Simulation summary

* Al3NbO7 [Pnma]: DD-r²SCANH calculated E<sub>gap</sub> 5.4 eV
* SnMoTe<sub>4</sub>, freestanding sheet: PBEsol calculated E<sub>gap</sub> 0.0 eV
* LaYMn<sub>2</sub>Al<sub>6</sub> [Fm-3m]: HSE06 DOS within ~0.2 eV of E<sub>F</sub> 0.216 states/eV per atom
* ZrP [P63/mmc], on the lattice of NpP: PET-OMat-S (machine-learned potential) (remark: doubtful: it relaxed to a cell whose proportions differ from the given one's by over 8%; without LO-TO splitting) highest Γ-point phonon frequency 288 cm⁻¹
* Cd<sub>2</sub>ZnWO<sub>6</sub> [P2<sub>1</sub>/c], [001]–[010] shear strain: +4.5%: PBEsol directionally averaged hole effective mass (harmonic mean) 0.698 m0, elastic strain energy 4.146 meV atom⁻¹, stress in shear 2.561 GPa
* NiAgCu<sub>5</sub> [R3m], +2% isotropic strain within the (0001) plane: PBEsol mean atomic volume 12 Å³ per atom
* LaAu2AgGa2 [P-3m1]: PBEsol cell length a 4.464 Å, lattice constant c 6.959 Å, theoretical density 10.79 g/cc, average nearest-neighbor distance ⟨d<sub>NN</sub>⟩ 2.748 Å
* CClN [Pmmn], at 3 GPa: rVV10 calculated direct band gap 5.418 eV
* CdHfF6 [P4/mmm], -1.5% biaxial strain in the (001) plane: PBEsol elastic strain energy 7.173 meV atom⁻¹, average of the two in-plane principal stresses (tension taken as positive) -3.824 GPa
* TiTaNi<sub>2</sub>Al<sub>4</sub> [Pmm2]: PET-OMat-S (machine-learned potential) frequency of the lowest Γ-point optical mode (negative values denote imaginary frequencies) 51.10 cm⁻¹
* Y<sub>2</sub>ZnHfO<sub>6</sub> [C2/m]: r2SCAN mean atomic volume 13 Å³ per atom
* La2NiCdO6 [R-3]: r2SCAN mean atomic volume 13 Å³ per atom